Simulation summary

Task: estimate the r2SCAN with HSE06's shift result for (Al2O3)0.256(B2O3)0.248(SiO2)0.496 glass (remark: a learned potential made the glass).
Answer: computed optical gap E_opt from Tauc extrapolation 6.917 eV and refractive index n at λ = 633 nm 1.521

Task: estimate the r2SCAN+rVV10 result for Si57H43 glass (mass density 1.769 g cm⁻³) (remark: a learned potential made the glass; this method failed its lab check; its conductivities tend to be low).
Answer: Allen–Feldman κ at 600 K 0.463 W/m-K